Calculated properties

DFT-HSE06 run on N_Si–H complex near the SiO2/Si(001) interface (model 2), d_int = 3.1 Å (in Si, from interface #1) (remark: one site in one model; shallow levels aren't counted) finished: most stable charge state over the full Si bandgap = 0.00 e